Calculated properties

| compound | symmetry | system | functional | electron affinity [eV] |
|---|---|---|---|---|
| Li4SrBi2 intermetallic | R-3m | (11-20) surface, 4.8 Å thick layer | HSE12+SOC | 2.47 |